Calculated properties

r²SCAN gives TiRhCuIn [F-43m] a reflectance (450 nm) of 45 %, a reflectance (550 nm) of 49 %, a reflectance (633 nm) of 50 % and a reflectance (650 nm) of 52 %. r²SCAN gives orthorhombic YRuCu [Imma, No. 74] a reflectance (450 nm) of 55 %, a reflectance (550 nm) of 62 %, a reflectance (633 nm) of 61 % and a reflectance (650 nm) of 61 %.